Simulation summary

adsorbed CH2NH on Al/Ir-terminated IrAl(110); rev-vdW-DF2; nearest surface Ir distance from adsorbate C: 2.14 Å; nearest surface Al distance from adsorbate N: 1.92 Å; nearest surface Ir distance from adsorbate N: 2.18 Å; C-H bond length of the adsorbed species: 1.10 Å; C-N bond length of the adsorbed species: 1.47 Å; N-H bond length of the adsorbed species: 1.03 Å
otherwise clean pseudomorphic Si0.5Ge0.5(001)-2×1 on Si (−2.0% in-plane strain), reaction SiH3* → SiH2* + H* (decomposition of an adsorbed fragment; the group's H moves to a surface Si atom that is three or more bonds from its site, and its Si atom bonds to a surface Ge atom that is two bonds from its site) at the two atoms of one dimer (Si-SiH3 and Si-H), 2.36 nm² slab cell; rev-vdW-DF2//r2SCAN+rVV10 (remark: not checked against measurements; a state with two lone dangling bonds may have a lower, spin-polarized form; one random arrangement of the alloy; the reference surface relaxed to a lower form); reaction energy, E(products) − E(reactants): 0.19 eV
reaction Mo(CH3C(CH2)(CH3)N)* → Mo* + CH3C(CH2)(CH3)N* on Mo/Si-terminated tetragonal MoSi2(110); RPBE//rev-vdW-DF2 (remark: the saddle has no imaginary mode on a rigid slab); activation energy (E_a) relative to the adsorbed reactant state: 0.93 eV
the aqueous cleavage of the Ga-O bond of Ga(OH)F(H2O)-OGa(OH)2(H2O) (a cluster model of Ga2O3) by H3PO4, 3 further explicit waters, etchant at 1 mol/L, a path on which the metal first binds the new group; ωB97M-V/C-PCM//B3LYP-D4 (remark: this method missed its lab check; the metal has fewer neighbors than in many solids, so may react far more easily than its film; the metal may hold too few waters; ωB97M-V's barriers on metals are below measured ones; forms with a further bridge, which can be much lower, were left out); effective activation Gibbs energy at 25 °C (maximum rise above the lowest preceding minimum, reactants included): 55.9 kJ mol⁻¹; log10(k_Eyring/s⁻¹) per bond at 25 °C with 1 mol/L etchant: 3.0
amorphous oxide with a metal composition of In:Ga:Zn = 1:1:4, Zn atom (bonded to 4 O; 2.53 Å from the defect) at interstitial H (charge +1; as a hydroxyl; nearest metals In at 2.5 Å, Zn at 2.5 Å, Zn at 2.5 Å, Zn at 2.7 Å and In at 2.8 Å); LAK on r2SCAN geometries (remark: such values missed their lab check; a learned potential made the glass; includes a lasting rearrangement of the glass); ⁶⁷Zn NMR quadrupolar coupling parameter C_Q: -25.9 MHz
orthorhombic copper monotelluride, r2SCAN-relaxed structure, a < b < c; HSE06 + Boltzmann transport with a constant mean free path (remark: the same calculation in r2SCAN missed its lab check; without dispersion, so weakly bound layers or chains may lie too far apart; the lattice has imaginary phonons at 295 K in one or more functionals; so anisotropic that a polycrystal's value can lie far from the mean; numerically unsure, as it hardly conducts in one direction); low-field Hall coefficient R_0 for H ∥ a at T = 295 K: -0.956 ×10⁻¹⁰ m³/C; normal Hall coefficient at 295 K (low field along b, negative for n-type conduction): -2.10 ×10⁻¹⁰ m³/C; R_H (ordinary, B → 0, B ∥ c, T = 295 K, negative if electron-like): 1.01 ×10⁻¹⁰ m³/C; directionally averaged low-field Hall coefficient R_0 at T = 295 K: -0.683 ×10⁻¹⁰ m³/C
Sn_ad on free-standing ML GaS; hybrid DFT (HSE06); thermodynamically stable charge state with the Fermi level at mid-gap: 1 e; highest accessible stable charge state q: 2 e; minimum stable charge state: -1 e
atomic Cl adsorbed on α-cristobalite SiO2(101) with 4.9 OCH3 per nm², coverage 0.61 per nm², reacted: CH3Cl (with CH3 from the surface, unbound); HSE06-D3//r2SCAN+rVV10 (remark: not checked against measurements; other products may be lower); adsorption energy of the reacted state relative to the gas-phase molecule (negative if exothermic): -0.86 eV
CH2F2/hydroxylated anatase TiO2(001), terminal OH density 4.7 nm⁻², non-dissociative adsorption, θ = 0.78 nm⁻²; r2SCAN+rVV10 (remark: the real surface's reconstruction is left out); min. nonbonded d(F···Ti), F in adsorbate, Ti in surface: 3.12 Å; largest change in C–F bond distance upon adsorption: 0.019 Å; largest change in C–H bond distance upon adsorption: -0.002 Å
gas-phase reaction [InCl2(SH)]2 → 2 InCl2(SH); a collision-limit estimate on r2SCAN-D4//PBE0-D3(BJ) (remark: not checked against measurements); log₁₀ of the upper-bound high-pressure-limit rate coefficient in s⁻¹ at 200 °C: 4.4; log₁₀ of the upper-bound high-pressure-limit rate coefficient in s⁻¹ at 300 °C: 7.2; log₁₀ of the upper-bound high-pressure-limit rate coefficient in s⁻¹ at 400 °C: 9.1
gaseous RuCl, name: ruthenium monochloride; ωB97M-V without VV10//ωB97X-D3(BJ) (remark: not checked against measurements); mean static electronic polarisability: 7.57 Å^3
amorphous InGaZnO4 with a surface OH density of 6.9 nm⁻², Ta atom (bonded to 5 N, and to O of the surface) of intact adsorbed Ta(NMe2)5, surface concentration Γ = 0.86 nm⁻²; r2SCAN ΔSCF on r2SCAN+rVV10 geometries (remark: not checked against measurements; one small patch, and a learned potential made the glass; the surface is metastable, as it has a lower form; at best metastable, as a reacted form is lower; less sure for a transition metal in a compound); core-level Ta 4f7/2 binding-energy shift (relative to Ta bonded to 5 N in gaseous Ta(NMe2)5): 0.17 eV; initial-state part of the Ta 4f7/2 shift (relative to Ta bonded to 5 N in gaseous Ta(NMe2)5): 1.04 eV; final-state (screening) part of the Ta 4f7/2 shift (relative to Ta bonded to 5 N in gaseous Ta(NMe2)5): -0.87 eV
wurtzite zinc oxide (P63mc), N_O-V_Zn complex, charge +1, spin 1, about C1 symmetry, nucleus: N with 1 O at 1.24 Å and 3 Zn at 2.14 to 2.19 Å, part of the defect and with the most spin; hybrid DFT (HSE06); principal component of A(¹⁴N) with the smallest absolute value: -12.7 MHz; ¹⁴N HFC principal value A_ii (second largest in magnitude): 23.1 MHz; ¹⁴N HFC tensor principal value of greatest magnitude: 24.1 MHz; core-polarization contribution to the ¹⁴N isotropic hyperfine coupling constant: -23.3 MHz
Mg-doped tetragonal (P42/nmc) ZrO2 with Mg on 3.12% of cation sites and compensating vacancies on 1.56% of O sites, in-plane lattice fixed to the polar phase's (111) plane at 0% biaxial strain, most stable orientation of this phase, one Zr31MgO63 special quasirandom structure; r2SCAN+rVV10; effective coordination number of magnesium: 4.9; average bond length of Mg: 2.085 Å; effective coordination number of zirconium: 6.7; average bond length of Zr: 2.154 Å; effective coordination number of oxygen: 3.4; average bond length of O: 2.153 Å
adsorbed SiClCH3 on Si/Ti-terminated Ti5Si3(0001); rev-vdW-DF2 (remark: this method missed its lab check; the program warned about an electronic state; some starts fell apart, so it may be short-lived); formation energy (gas-phase reference states: CH4, SiH4, HCl, H2): -2.37 eV
hydroxylated monoclinic ZrO2(-111), with 4.5 bridging OH per nm², surface Zr atom (bonded to 6 O, and to O of the adsorbate; 1.7 Å below the adsorbate-free surface's top heavy atom) beside reacted CF3COOH (split into C2F3O2 (on Zr) and H (on O)), coverage 0.75 per nm²; r2SCAN on r2SCAN+rVV10 geometries (remark: other products may be lower); ground-state partial charge on Zr from Bader analysis: 2.66 e; Zr Bader charge (core-hole state, incl. hole charge): 2.71 e
amorphous In-Ga-O with In:Ga = 1:2, O atom (of a hydroxyl; neighbours In at 2.16 Å (which has 6 O), In at 2.20 Å (5 O), Ga at 2.26 Å (6 O); H at 0.989 Å; 0.99 Å from the defect) at interstitial H (charge +1; as a hydroxyl; nearest metals Ga at 2.3 Å, In at 2.5 Å, In at 2.5 Å, Ga at 2.7 Å and Ga at 2.9 Å); LAK ΔSCF on r2SCAN geometries (remark: a learned potential made the glass; without the cell's charged background, about 0.2 eV higher per unit of positive charge); O 1s XPS binding energy shift vs. the mean over O atoms in the defect-free film: 1.29 eV
OH-terminated amorphous Al2O3 (7.2 OH nm⁻²), SiH3Cl adsorbed, lateral cell area: 1.11 nm²; optB88-vdW//r2SCAN+rVV10 (remark: not checked against measurements; includes a surface proton's move; one patch of a glass that a learned potential made; the slab has a lower form); adsorption energy of the intact molecule, negative when bound: -1.03 eV
a free-standing (11-20) film of 10 cation layers cut from wurtzite (P63mc) AlN, bare; one-shot HSE06 on r2SCAN+rVV10 orbitals and geometries (remark: not checked against measurements); surface energy σ (mean of both faces): 2.5 J m⁻²; energy above the bulk wurtzite phase (P63mc): 408.7 meV per cation
diamond cubic silicon, Ge_Si-Si_i complex, charge +1, spin 1/2, about Cs symmetry, nucleus: Si with 5 Si at 2.35 to 2.47 Å, 2.41 Å from the atom with the most spin, mean of 2 alike; PBEsol on HSE06 geometries (remark: this charge is never the stable one; the isotropic part lacks core polarization); A_iso(²⁹Si): -34.0 MHz; ²⁹Si dipolar hyperfine coupling T (A∥ = a_iso + 2T): -2.60 MHz
surface reaction CH3NC(CH3)NCH2_ads → CH3NC(CH3)NCH_ads + H_ads on NiAl(110), Al/Ni termination; rev-vdW-DF2 (remark: this method missed its lab check); activation energy (E_a) relative to the adsorbed reactant state: 0.69 eV; apparent activation energy relative to the gas-phase reactant: -1.71 eV
bare monoclinic HfO2(-111), F atom (bonded to W; one of 4 alike) of intact adsorbed WF6, coverage 0.76 per nm²; r2SCAN on r2SCAN+rVV10 geometries (remark: at best metastable, as a reacted form is lower); ground-state partial charge on F from Bader analysis: -0.59 e; F Bader charge (core-hole state, incl. hole charge): 0.05 e; Bader electrons gained by the adsorbate upon core-hole creation (overestimates the charge transfer): 0.22; range of initial-state F 1s core-level shifts among like atoms (max − min): 0.28 eV
a-Al2O3 with W(110) top and bottom electrodes, Al atom (bonded to 3 O at 1.81 to 2.02 Å and 1 W at 2.69 Å; 2.6 Å into the amorphous Al2O3 from the electrode's outer plane) in a stack; PBEsol ΔSCF on r2SCAN geometries (remark: atoms' shifts narrowly missed their lab check; one small model of the interface; the stack has a lower, rebuilt form; the shift's zero is unsure by a few tenths of an eV; the frozen core made Al's shifts 12% off in test molecules); Al 2p binding energy shift relative to the average in amorphous Al2O3 at 3 to 5.5 Å from the metal: -1.42 eV; Al 2p binding energy shift due to initial-state effects, relative to the mean over Al atoms in the amorphous Al2O3 lying 3 to 5.5 Å from the metal: -0.47 eV; final-state part of the Al 2p CLS (vs. a-Al2O3 mean, 3–5.5 Å from the metal): -0.95 eV
SiHFCl⁺ formation from gas-phase SiHFClBr (e⁻ + SiHFClBr → SiHFCl⁺ + Br + 2e⁻); r2SCAN-D4//ωB97X-D3(BJ) (remark: not checked against measurements); thermochemical reaction threshold ΔE(0 K): 12.21 eV